Relaxed structures from a DFT study of these cases:
- an In dangling bond (backed by two P and one O) with added H near the interface of HfO2 on In-terminated InP(001)
- an In dangling bond (backed by two P and one O) near the interface of HfO2 on In-terminated InP(001)

They can include metastable forms and reference structures, such as a clean host or a free molecule. Learned potentials proposed many of the starting structures, and made any amorphous part.

A periodic cell (H2Hf40In48O91P40, charge +1, net moment 1 μB), relaxed in r2SCAN:
221
Lattice="11.8136 0 0 0 11.8136 0 -0.8021 0.7051 27.9106" pbc="T T T"
O 1.334 1.611 0.227
In 9.146 5.587 0.155
In 11.664 8.819 0.226
In 5.266 9.241 0.218
H 9.595 10.471 0.259
In 8.764 0.172 0.595
In 11.528 3.109 0.716
In 2.726 0.125 1.13
P 7.157 4.499 1.496
P 4.001 7.545 1.634
P 10.037 7.479 1.641
P 1.316 4.83 1.652
P 6.926 10.539 1.731
P 4.308 1.911 1.848
P 1.036 10.352 1.98
P 10.014 1.701 2.147
In 5.635 6.055 2.977
In 8.462 9.003 3.081
In 2.631 3.327 3.218
In 11.548 6.07 3.205
In 5.599 0.199 3.304
In 8.415 3.212 3.348
In 2.644 8.915 3.33
In 11.494 0.133 3.458
P 7.038 7.508 4.6
P 1.243 1.705 4.714
P 4.194 4.705 4.674
P 10.003 4.66 4.727
P 9.931 10.406 4.713
P 4.087 10.509 4.739
P 7.04 1.655 4.813
P 1.129 7.516 4.792
In 5.601 8.997 6.148
In 2.633 0.192 6.229
In 11.486 3.129 6.168
In 5.552 3.18 6.21
In 2.679 6.086 6.212
In 8.504 6.111 6.19
In 11.459 9.022 6.221
In 8.549 11.948 6.213
P 1.153 4.615 7.64
P 10.043 1.614 7.668
P 4.096 1.693 7.682
P 7.044 4.626 7.697
P 4.12 7.577 7.695
P 9.989 7.553 7.684
P 1.126 10.526 7.679
P 7.077 10.454 7.66
In 8.543 3.104 9.121
In 11.496 6.089 9.143
In 5.602 11.984 9.073
In 2.603 3.17 9.152
In 5.565 6.092 9.207
In 2.6 9.041 9.163
In 8.549 9.012 9.199
In 11.485 11.969 9.225
P 7.071 1.599 10.58
P 1.148 1.707 10.637
P 10.022 4.588 10.573
P 4.119 10.553 10.551
P 4.01 4.661 10.674
P 7.078 7.541 10.669
P 1.115 7.575 10.651
P 10.065 10.417 10.707
In 5.525 3.081 11.98
In 5.574 9.089 12.046
In 2.672 12.039 12.033
In -0.267 3.253 12.127
In 8.57 6.009 12.119
In 8.528 11.902 12.086
In 2.509 6.135 12.239
In -0.338 8.916 12.326
P 9.997 1.688 13.424
P 6.984 4.517 13.444
P 1.31 10.537 13.514
P 4.148 1.644 13.597
P 4.094 7.71 13.555
P 7.019 10.495 13.594
P 9.987 7.33 13.736
P 0.941 4.774 13.77
In 11.357 11.876 14.704
In 2.821 3.438 14.762
In 5.618 6.131 14.811
In 8.321 2.907 14.856
In 8.397 8.891 15.015
In 2.962 9.386 15.109
In 5.753 12.123 15.118
O 10.177 10.194 15.167
O 3.98 5.072 15.596
In 11.003 6.016 15.81
O 7.237 1.495 15.93
O 9.492 4.329 15.885
O 7.094 7.179 15.881
O 4.468 10.62 16.034
H 2.105 8.947 16.528
O -0.402 7.95 16.729
O 2.5 3.088 16.807
O -0.187 11.833 16.76
O 0.951 5.659 17.133
Hf 10.715 9.875 17.055
O 8.617 9.05 17.158
Hf 3.133 5.127 17.444
O 5.06 1.166 17.572
O 6.995 3.635 17.688
Hf 8.925 4.098 17.792
O 2.996 7.132 17.844
O 6.815 11.251 17.781
O 9.105 2.057 17.911
O 10.252 5.772 17.919
Hf 7.189 7.408 17.875
O -0.058 2.839 17.955
Hf 4.836 10.866 17.972
Hf 7.104 1.531 18.151
Hf 3.395 2.025 18.238
Hf 0.976 7.56 18.232
O 4.395 3.862 18.348
O 5.461 6.315 18.347
O 5.823 8.814 18.271
O 0.586 9.555 18.342
O 9.748 11.144 18.313
Hf 10.924 1.093 18.386
O 2.933 11.793 18.423
Hf 0.068 4.563 18.806
O 7.84 5.613 18.944
Hf 8.104 10.191 19.026
O 2.041 4.868 19.212
Hf 5.982 4.574 19.447
Hf 4.246 7.673 19.423
O 8.497 7.991 19.401
O 3.98 9.781 19.538
O 9.923 4.167 19.61
O 0.451 11.908 19.613
Hf 1.867 10.448 19.679
O 6.295 2.594 19.836
O -0.217 6.862 19.88
O 2.14 8.189 19.949
O 7.724 12.28 19.893
Hf 9.513 6.343 20.023
O 3.081 2.485 20.153
O 10.397 1.505 20.51
O 4.158 5.629 20.502
O 6.798 9.826 20.624
O 9.5 10.141 20.604
O 5.003 12.116 20.651
O 0.313 4.062 20.789
Hf 2.319 4.308 21.169
O 0.542 9.903 21.344
Hf 10.954 11.484 21.255
Hf 6.767 1.411 21.404
O 4.851 8.01 21.383
Hf 4.972 10.229 21.431
Hf 10.242 3.299 21.476
O 6.494 5.001 21.484
O 2.832 11.098 21.493
O 9.305 5.23 21.736
Hf 0.985 7.799 21.715
Hf 3.384 1.266 21.759
O 8.24 2.748 22.043
Hf 8.211 9.903 22.118
O 1.979 2.684 22.318
Hf 5.015 6.142 22.331
O 1.826 5.987 22.359
O 5.012 2.105 22.525
O 8.216 7.98 22.497
O 6.718 11.417 22.604
O 0.436 12.275 22.615
O 9.669 11.228 22.837
O -0.476 7.719 22.937
O 2.298 8.76 22.979
O 3.919 4.536 23.069
Hf 7.859 4.621 23.16
O -0.604 3.404 23.256
Hf 1.627 10.692 23.261
O 4.618 10.202 23.415
O 2.739 0.761 23.754
Hf 0.764 2.069 23.912
O 6.521 6.072 23.854
O 4.03 6.806 24.131
O 6.56 3.282 24.337
O 9.087 5.953 24.314
O 8.043 9.852 24.259
O -0.06 10.024 24.295
Hf 4.614 3.005 24.403
Hf 2.223 5.673 24.401
Hf 8.047 7.754 24.481
O 8.97 3.439 24.576
Hf 6.252 10.894 24.609
O 10.838 0.921 24.744
O 2.183 3.594 24.688
O 0.187 5.904 24.8
O 5.994 8.479 24.765
Hf 3.733 8.816 24.771
Hf 9.881 10.805 24.806
O 5.23 0.916 24.932
Hf -0.117 8.044 24.904
O 2.453 10.374 25.12
Hf 10.434 4.671 25.162
O 1.963 7.609 25.279
O 7.96 12.036 25.28
O 9.796 8.58 25.394
Hf 7.825 2.155 25.604
Hf 5.493 6.561 25.71
Hf 3.406 12.092 25.77
O 1.433 1.225 25.908
O -0.078 3.238 25.879
O 4.971 4.628 25.955
O 4.835 10.442 26.087
O 3.718 2.387 26.395
O 7.344 6.886 26.387
Hf -0.611 1.196 26.636
Hf 1.85 3.276 26.676
O 2.237 5.233 26.689
O 4.179 7.801 26.654
O 10.673 11.072 26.75
O 9.409 2.018 26.97
O 9.798 5.046 27.12
O 0.198 8.199 27.067
O 6.747 2.268 27.302
In 2.006 7.178 27.491
O 3.132 11.578 27.74
In 5.122 3.476 27.797

A periodic cell (H3Hf40In48O91P40, charge -1), relaxed in r2SCAN:
222
Lattice="11.8136 0 0 0 11.8136 0 -0.8021 0.7051 27.9106" pbc="T T T"
O 1.325 1.625 0.216
In 9.145 5.596 0.168
In 11.703 8.831 0.255
In 5.278 9.288 0.257
H 9.673 10.528 0.351
In 8.783 0.214 0.626
In 11.558 3.146 0.771
In 2.727 0.142 1.152
P 7.162 4.49 1.474
P 10.058 7.489 1.623
P 3.985 7.575 1.607
P 1.325 4.868 1.689
P 6.936 10.594 1.718
P 4.309 1.921 1.855
P 1.054 10.366 2.003
P 10.02 1.753 2.171
In 5.623 6.06 2.915
In 8.474 9.025 3.032
In 2.642 3.343 3.245
In 5.578 0.178 3.348
In 11.509 6.067 3.256
In 8.444 3.287 3.399
In 2.695 8.956 3.378
In 11.49 0.154 3.472
P 7.037 7.507 4.444
P 1.246 1.717 4.725
P 4.212 4.731 4.672
P 9.925 10.414 4.707
P 7.047 1.676 4.786
P 9.935 4.769 4.831
P 1.137 7.537 4.774
P 4.183 10.446 4.834
In 11.46 3.173 6.144
In 2.666 0.171 6.203
In 8.553 0.172 6.201
In 5.551 3.166 6.201
In 2.658 6.093 6.204
In 11.481 9.04 6.214
In 8.312 6.302 6.35
In 5.794 8.812 6.314
H 7.048 7.559 7.371
P 1.155 4.608 7.64
P 10.063 1.627 7.664
P 4.079 1.703 7.68
P 7.028 4.552 7.73
P 4.043 7.57 7.727
P 10.068 7.576 7.709
P 7.096 10.548 7.686
P 1.128 10.555 7.678
In 8.554 3.077 9.125
In 2.604 3.178 9.149
In 11.528 6.09 9.14
In 8.538 9.009 9.141
In 5.596 12.029 9.073
In 5.581 6.112 9.155
In 2.565 9.057 9.165
In 11.482 11.975 9.219
P 4.118 10.562 10.544
P 7.072 1.605 10.614
P 1.145 1.716 10.646
P 10.026 4.594 10.571
P 4.016 4.676 10.673
P 7.082 7.547 10.659
P 1.115 7.577 10.682
P 10.058 10.414 10.702
In 5.517 3.098 11.967
In 5.576 9.087 12.015
In 2.672 12.042 12.018
In -0.271 3.261 12.122
In 8.566 6.018 12.093
In 8.537 11.893 12.072
In 2.517 6.128 12.23
In 11.458 8.92 12.309
P 9.996 1.686 13.43
P 6.986 4.52 13.442
P 1.31 10.538 13.514
P 4.149 1.647 13.598
P 4.098 7.717 13.553
P 7.022 10.484 13.588
P 9.975 7.328 13.739
P 0.94 4.776 13.786
In 2.817 3.433 14.746
In 11.363 11.876 14.696
In 8.311 2.899 14.84
In 5.616 6.134 14.788
In 8.398 8.882 14.995
In 2.96 9.389 15.095
In 5.761 12.113 15.074
O 10.175 10.199 15.173
O 3.986 5.068 15.599
In 11.019 6.003 15.771
O 7.225 1.491 15.936
O 9.495 4.312 15.883
O 7.09 7.167 15.888
O 4.469 10.627 16.035
H 2.134 8.941 16.537
O -0.394 7.943 16.724
O 2.507 3.082 16.806
O -0.187 11.826 16.762
Hf 10.71 9.863 17.047
O 0.958 5.652 17.135
O 8.618 9.045 17.157
Hf 3.135 5.113 17.433
O 5.062 1.161 17.605
O 6.998 3.626 17.693
Hf 8.93 4.09 17.781
O 3.002 7.118 17.847
O 6.82 11.242 17.786
O 9.111 2.048 17.912
O 10.26 5.763 17.912
Hf 7.192 7.402 17.869
O -0.042 2.823 17.96
Hf 4.838 10.865 17.965
Hf 7.106 1.522 18.146
Hf 3.391 2.019 18.241
Hf 0.981 7.555 18.22
O 5.825 8.808 18.27
O 0.584 9.549 18.345
O 9.751 11.133 18.319
Hf 10.929 1.08 18.381
O 4.398 3.855 18.351
O 5.469 6.311 18.358
O 2.929 11.787 18.423
Hf 0.074 4.556 18.798
O 7.847 5.605 18.935
Hf 8.107 10.18 19.026
O 2.047 4.85 19.212
Hf 5.988 4.564 19.443
Hf 4.25 7.667 19.42
O 8.506 7.982 19.4
O 3.983 9.776 19.536
O 9.929 4.154 19.599
O 0.454 11.902 19.618
Hf 1.869 10.438 19.676
O 6.301 2.586 19.841
O -0.209 6.854 19.873
O 2.144 8.183 19.946
O 7.726 12.271 19.897
Hf 9.521 6.332 20.008
O 3.084 2.475 20.157
O 10.397 1.492 20.511
O 4.155 5.621 20.503
O 6.798 9.817 20.626
O 9.501 10.13 20.608
O 5.003 12.107 20.661
O 0.313 4.059 20.786
Hf 2.319 4.298 21.169
O 0.543 9.892 21.341
Hf 10.956 11.473 21.257
Hf 6.766 1.401 21.405
O 4.854 8.001 21.381
Hf 4.972 10.218 21.434
Hf 10.243 3.288 21.468
O 6.497 4.991 21.478
O 2.833 11.086 21.494
O 9.305 5.221 21.724
Hf 0.989 7.788 21.713
Hf 3.383 1.256 21.764
O 8.243 2.737 22.044
Hf 8.21 9.896 22.121
O 1.975 2.673 22.317
Hf 5.016 6.13 22.328
O 1.824 5.976 22.36
O 5.011 2.094 22.527
O 8.213 7.973 22.494
O 6.717 11.406 22.609
O 0.436 12.261 22.618
O 9.67 11.219 22.84
O -0.473 7.709 22.93
O 2.297 8.749 22.977
O 3.921 4.523 23.062
O -0.608 3.378 23.239
Hf 7.867 4.611 23.159
Hf 1.629 10.68 23.264
O 4.619 10.184 23.417
O 2.738 0.748 23.754
O 6.525 6.06 23.845
Hf 0.758 2.061 23.916
O 4.033 6.794 24.12
O 6.563 3.269 24.327
O 9.094 5.943 24.304
O 8.041 9.841 24.259
O -0.058 10.012 24.292
Hf 4.614 2.998 24.41
Hf 2.223 5.663 24.408
Hf 8.049 7.742 24.479
O 8.971 3.436 24.583
Hf 6.248 10.876 24.616
O 10.837 0.907 24.748
O 2.189 3.582 24.684
O 0.182 5.891 24.8
O 5.998 8.467 24.765
Hf 3.733 8.797 24.788
Hf 9.883 10.794 24.812
O 5.232 0.9 24.934
Hf -0.115 8.033 24.905
O 2.453 10.361 25.121
Hf 10.427 4.667 25.192
O 1.963 7.595 25.275
O 7.958 12.014 25.287
O 9.795 8.566 25.378
Hf 7.822 2.137 25.601
Hf 5.498 6.54 25.708
O -0.071 3.219 25.848
Hf 3.403 12.082 25.776
O 1.431 1.213 25.91
O 4.961 4.61 25.939
O 4.828 10.424 26.095
O 3.719 2.376 26.386
O 7.354 6.864 26.373
Hf -0.617 1.193 26.645
O 4.18 7.758 26.635
Hf 1.853 3.262 26.678
O 2.221 5.223 26.682
O 10.678 11.062 26.747
O 9.402 2.009 26.956
O 0.199 8.206 27.05
O 9.814 5.048 27.132
O 6.745 2.267 27.285
In 1.991 7.168 27.508
O 3.127 11.598 27.741
In 5.126 3.468 27.814

A periodic cell (H3Hf40In48O91P40, charge -1), relaxed in r2SCAN:
222
Lattice="11.8136 0 0 0 11.8136 0 -0.8021 0.7051 27.9106" pbc="T T T"
H 9.413 10.475 0.011
O 1.325 1.62 0.219
In 9.131 5.599 0.174
In 11.682 8.832 0.241
In 5.264 9.274 0.252
In 8.695 0.141 0.596
In 11.504 3.11 0.743
In 2.717 0.134 1.153
P 7.135 4.509 1.483
P 1.312 4.825 1.635
P 10.022 7.51 1.618
P 3.993 7.559 1.633
P 6.899 10.543 1.787
P 4.287 1.927 1.856
P 1.017 10.377 1.998
P 9.986 1.659 2.119
In 5.623 6.067 3.001
In 8.442 8.986 3.114
In 11.544 6.09 3.173
In 5.569 0.218 3.346
In 8.397 3.189 3.324
In 2.574 3.307 3.255
In 2.626 8.925 3.343
In 11.494 0.175 3.513
P 9.973 4.684 4.629
P 7.031 7.496 4.624
P 4.172 4.698 4.654
P 9.933 10.387 4.697
P 7.039 1.657 4.833
P 1.15 1.789 4.799
P 1.119 7.507 4.79
P 4.054 10.523 4.756
In 5.58 8.994 6.148
In 2.58 0.228 6.221
In 5.514 3.175 6.209
In 2.685 6.084 6.21
In 8.529 6.052 6.219
In 11.452 9.015 6.231
In 8.524 11.882 6.208
In 11.286 3.279 6.349
H 9.958 4.375 7.614
P 10.055 1.443 7.669
P 4.089 1.673 7.689
P 1.204 4.628 7.668
P 6.954 4.653 7.681
P 4.106 7.583 7.701
P 9.986 7.552 7.691
P 7.045 10.433 7.675
P 1.142 10.501 7.683
In 8.769 3.298 8.88
In 11.483 6.061 9.129
In 5.648 12.031 9.092
In 2.617 3.155 9.158
In 5.527 6.094 9.215
In 2.613 9.045 9.171
In 8.545 9.003 9.191
In 11.498 11.893 9.244
P 7.178 1.705 10.476
P 4.141 10.574 10.547
P 1.138 1.694 10.642
P 4.008 4.648 10.704
P 10.054 4.611 10.652
P 7.072 7.528 10.675
P 1.116 7.575 10.654
P 10.051 10.389 10.737
In 5.581 3.056 11.918
In 5.581 9.096 12.027
In 2.682 12.043 12.02
In 8.508 11.953 12.009
In 8.563 6.008 12.134
In -0.252 3.244 12.15
In 2.502 6.136 12.229
In -0.333 8.897 12.319
P 9.995 1.675 13.428
P 6.976 4.506 13.451
P 1.316 10.539 13.516
P 4.175 1.655 13.576
P 4.098 7.719 13.551
P 7.044 10.506 13.566
P 0.958 4.771 13.799
P 9.979 7.332 13.758
In 2.851 3.438 14.741
In 11.363 11.872 14.694
In 8.321 2.897 14.843
In 5.62 6.138 14.785
In 8.403 8.901 14.994
In 2.968 9.394 15.097
In 5.773 12.115 15.059
O 10.181 10.2 15.182
O 3.997 5.079 15.607
In 11.024 6.006 15.776
O 7.227 1.493 15.941
O 9.502 4.314 15.887
O 7.09 7.179 15.885
O 4.479 10.637 16.029
H 2.149 8.958 16.546
O -0.388 7.949 16.733
O 2.517 3.087 16.801
O -0.187 11.832 16.764
O 0.961 5.657 17.14
Hf 10.714 9.868 17.055
O 8.618 9.054 17.16
Hf 3.134 5.12 17.433
O 5.065 1.169 17.614
O 6.999 3.632 17.695
Hf 8.931 4.096 17.783
O 6.823 11.249 17.791
O 9.115 2.055 17.914
O 10.263 5.769 17.917
O 3.005 7.125 17.852
Hf 7.194 7.411 17.866
O -0.03 2.827 17.966
Hf 4.841 10.873 17.961
Hf 7.108 1.529 18.148
Hf 3.393 2.027 18.244
Hf 0.985 7.562 18.227
O 5.827 8.817 18.27
O 9.756 11.138 18.328
Hf 10.933 1.087 18.381
O 4.398 3.866 18.356
O 5.473 6.322 18.363
O 0.589 9.556 18.351
O 2.93 11.794 18.421
Hf 0.077 4.56 18.802
O 7.849 5.614 18.932
Hf 8.109 10.187 19.03
O 2.049 4.859 19.215
Hf 5.99 4.574 19.443
Hf 4.253 7.677 19.423
O 8.508 7.989 19.401
O 3.988 9.788 19.537
O 9.931 4.159 19.602
O 0.457 11.911 19.62
Hf 1.873 10.449 19.678
O 6.302 2.597 19.844
O -0.206 6.865 19.878
O 7.728 12.28 19.902
Hf 9.525 6.34 20.003
O 2.149 8.194 19.952
O 3.083 2.484 20.159
O 10.399 1.502 20.515
O 4.154 5.633 20.508
O 6.8 9.824 20.628
O 9.5 10.136 20.615
O 5.004 12.12 20.665
O 0.315 4.069 20.79
Hf 2.322 4.31 21.172
O 0.545 9.903 21.346
Hf 10.956 11.482 21.256
Hf 6.769 1.415 21.406
O 4.853 8.013 21.386
Hf 4.975 10.232 21.436
Hf 10.245 3.298 21.472
O 6.498 5.009 21.479
O 2.835 11.097 21.496
O 9.309 5.236 21.724
Hf 0.991 7.8 21.716
Hf 3.387 1.267 21.767
O 8.242 2.754 22.04
Hf 8.208 9.909 22.128
O 1.98 2.685 22.32
Hf 5.015 6.144 22.332
O 1.824 5.988 22.363
O 5.013 2.109 22.531
O 8.206 7.989 22.508
O 6.713 11.415 22.605
O 0.436 12.273 22.616
O 9.673 11.227 22.842
O -0.471 7.726 22.937
O 2.298 8.761 22.983
O 3.922 4.537 23.068
O -0.6 3.393 23.241
Hf 7.867 4.633 23.155
Hf 1.628 10.693 23.265
O 4.62 10.2 23.421
O 2.733 0.755 23.755
Hf 0.763 2.073 23.915
O 6.522 6.073 23.852
O 4.029 6.807 24.128
O 6.567 3.288 24.333
O 9.093 5.965 24.309
O 8.037 9.861 24.274
O -0.059 10.03 24.302
Hf 4.618 3.013 24.413
Hf 2.223 5.674 24.413
Hf 8.045 7.76 24.492
O 8.977 3.457 24.562
Hf 6.246 10.906 24.615
O 10.844 0.919 24.746
O 2.192 3.592 24.688
O 0.182 5.907 24.805
O 5.991 8.476 24.769
Hf 3.734 8.812 24.787
Hf 9.881 10.814 24.814
O 5.217 0.917 24.931
Hf -0.114 8.049 24.908
O 2.454 10.374 25.125
Hf 10.426 4.684 25.189
O 7.959 12.069 25.232
O 1.962 7.61 25.284
O 9.797 8.585 25.39
Hf 7.839 2.173 25.607
Hf 5.493 6.555 25.713
Hf 3.398 12.095 25.78
O 1.432 1.229 25.91
O -0.068 3.242 25.857
O 4.967 4.622 25.944
O 4.835 10.445 26.101
O 3.716 2.389 26.397
O 7.346 6.879 26.382
Hf -0.615 1.21 26.644
O 4.179 7.784 26.648
Hf 1.849 3.276 26.684
O 2.238 5.236 26.672
O 10.662 11.086 26.762
O 9.421 2.057 26.946
O 9.787 5.056 27.125
O 0.2 8.211 27.063
O 6.731 2.266 27.288
In 1.993 7.168 27.515
O 3.12 11.592 27.744
In 5.114 3.48 27.814

A periodic cell (H3Hf40In48O91P40, net moment 1 μB), relaxed in r2SCAN:
222
Lattice="11.8136 0 0 0 11.8136 0 -0.8021 0.7051 27.9106" pbc="T T T"
O 1.335 1.607 0.226
In 9.148 5.585 0.162
In 11.668 8.819 0.235
In 5.27 9.24 0.225
H 9.599 10.47 0.244
In 8.759 0.16 0.604
In 11.526 3.109 0.716
In 2.73 0.12 1.134
P 7.161 4.499 1.494
P 1.311 4.832 1.64
P 4.005 7.544 1.63
P 10.037 7.479 1.639
P 6.924 10.531 1.732
P 4.307 1.911 1.84
P 1.039 10.352 1.98
P 10.011 1.702 2.137
In 5.639 6.055 2.979
In 8.459 8.994 3.084
In 2.623 3.327 3.206
In 11.551 6.07 3.206
In 5.597 0.193 3.303
In 2.646 8.911 3.332
In 8.418 3.207 3.353
In 11.495 0.143 3.45
P 7.041 7.501 4.604
P 1.244 1.705 4.711
P 4.183 4.705 4.651
P 10.006 4.658 4.726
P 9.929 10.413 4.689
P 4.088 10.505 4.738
P 7.038 1.647 4.808
P 1.132 7.513 4.79
In 5.602 8.992 6.146
In 2.632 0.186 6.226
In 11.485 3.127 6.165
In 5.527 3.17 6.176
In 2.689 6.084 6.202
In 8.511 6.102 6.196
In 11.459 9.04 6.192
In 8.543 11.93 6.201
P 1.181 4.593 7.632
P 10.056 1.582 7.655
P 4.101 1.683 7.676
P 7.012 4.6 7.662
P 4.127 7.568 7.696
P 10.009 7.574 7.657
P 7.082 10.441 7.663
P 1.129 10.516 7.674
In 8.478 3.01 9.049
In -0.227 6.142 9.078
In 5.596 11.966 9.059
In 2.614 3.144 9.155
In 5.573 6.077 9.203
In 2.611 9.039 9.152
In 8.557 8.995 9.196
In 11.501 11.953 9.224
H 8.858 5.708 9.494
P 9.734 4.863 10.305
P 7.057 1.568 10.594
P 1.136 1.71 10.643
P 4.107 10.558 10.552
P 4.008 4.657 10.679
P 1.142 7.577 10.67
P 7.056 7.553 10.682
P 10.065 10.41 10.708
In 5.521 3.078 11.967
In 5.561 9.104 12.031
In 2.66 12.043 12.023
In -0.284 3.327 12.079
In 8.541 11.894 12.088
In 8.507 6.054 12.209
In 2.52 6.128 12.255
In -0.34 8.913 12.311
P 10.007 1.704 13.406
P 6.963 4.492 13.478
P 1.305 10.537 13.518
P 4.145 1.643 13.597
P 4.101 7.719 13.563
P 7.019 10.492 13.594
P 0.948 4.787 13.806
P 9.993 7.342 13.764
In 11.354 11.886 14.695
In 2.824 3.435 14.758
In 5.612 6.137 14.816
In 8.336 2.886 14.858
In 8.399 8.898 15.01
In 2.959 9.391 15.106
In 5.759 12.122 15.091
O 10.176 10.204 15.175
O 3.987 5.072 15.612
In 11.026 6.005 15.794
O 7.236 1.488 15.941
O 9.502 4.32 15.889
O 7.098 7.174 15.889
O 4.472 10.627 16.034
H 2.132 8.955 16.548
O -0.388 7.949 16.73
O 2.508 3.082 16.814
O -0.184 11.836 16.759
O 0.959 5.656 17.148
Hf 10.719 9.872 17.052
O 8.623 9.05 17.163
Hf 3.133 5.118 17.445
O 5.067 1.164 17.595
O 7.002 3.631 17.697
Hf 8.934 4.096 17.791
O 6.823 11.245 17.79
O 9.114 2.053 17.913
O 10.262 5.77 17.924
O 3.004 7.124 17.853
Hf 7.196 7.406 17.876
O -0.045 2.836 17.963
Hf 4.843 10.865 17.967
Hf 7.11 1.526 18.151
Hf 3.4 2.022 18.246
Hf 0.984 7.561 18.231
O 5.827 8.811 18.271
O 9.758 11.139 18.321
Hf 10.934 1.089 18.384
O 4.401 3.86 18.356
O 5.472 6.315 18.361
O 0.588 9.556 18.351
O 2.936 11.79 18.426
Hf 0.075 4.562 18.812
O 7.849 5.61 18.944
Hf 8.114 10.186 19.028
O 2.048 4.859 19.222
Hf 5.991 4.569 19.448
Hf 4.254 7.672 19.425
O 8.506 7.988 19.405
O 3.989 9.781 19.54
O 9.929 4.16 19.611
O 0.459 11.909 19.619
Hf 1.874 10.446 19.68
O 6.302 2.59 19.844
O -0.207 6.861 19.884
O 7.733 12.277 19.899
Hf 9.522 6.339 20.018
O 2.148 8.19 19.953
O 3.087 2.481 20.161
O 10.402 1.502 20.515
O 4.16 5.626 20.51
O 6.805 9.822 20.627
O 9.508 10.135 20.61
O 5.009 12.115 20.662
O 0.317 4.063 20.798
Hf 2.325 4.305 21.176
O 0.548 9.9 21.348
Hf 10.96 11.481 21.256
Hf 6.774 1.407 21.407
O 4.858 8.007 21.386
Hf 4.979 10.225 21.433
Hf 10.248 3.296 21.478
O 6.499 4.999 21.486
O 2.838 11.093 21.496
O 9.31 5.227 21.735
Hf 0.991 7.795 21.717
Hf 3.391 1.262 21.765
O 8.245 2.745 22.047
Hf 8.217 9.9 22.121
O 1.983 2.68 22.323
Hf 5.02 6.139 22.334
O 1.831 5.985 22.366
O 5.018 2.104 22.531
O 8.22 7.977 22.499
O 6.724 11.411 22.608
O 0.441 12.271 22.618
O 9.674 11.227 22.839
O -0.47 7.716 22.938
O 2.301 8.755 22.984
O 3.924 4.533 23.074
Hf 7.866 4.618 23.162
O -0.599 3.399 23.258
Hf 1.632 10.688 23.263
O 4.623 10.196 23.417
O 2.743 0.754 23.756
Hf 0.769 2.067 23.917
O 6.527 6.068 23.856
O 4.036 6.803 24.133
O 6.567 3.279 24.341
O 9.095 5.95 24.311
O 8.049 9.849 24.261
O -0.055 10.02 24.296
Hf 4.621 3.003 24.409
Hf 2.23 5.669 24.41
Hf 8.053 7.75 24.483
O 8.975 3.437 24.575
Hf 6.257 10.888 24.611
O 10.845 0.917 24.746
O 2.19 3.589 24.692
O 0.192 5.901 24.802
O 6.002 8.477 24.765
Hf 3.737 8.811 24.779
Hf 9.888 10.802 24.808
O 5.236 0.909 24.934
Hf -0.109 8.041 24.908
O 2.457 10.37 25.122
Hf 10.439 4.667 25.166
O 1.969 7.605 25.287
O 7.965 12.032 25.28
O 9.802 8.575 25.392
Hf 7.833 2.15 25.608
Hf 5.5 6.556 25.713
Hf 3.411 12.088 25.774
O 1.438 1.222 25.91
O -0.069 3.235 25.877
O 4.976 4.624 25.956
O 4.838 10.436 26.088
O 3.725 2.382 26.392
O 7.352 6.882 26.385
Hf -0.606 1.192 26.641
Hf 1.857 3.269 26.683
O 2.242 5.228 26.686
O 4.189 7.794 26.652
O 10.68 11.068 26.748
O 9.417 2.019 26.963
O 9.798 5.044 27.114
O 0.199 8.199 27.066
O 6.75 2.26 27.3
In 1.997 7.167 27.507
O 3.136 11.576 27.738
In 5.13 3.473 27.806
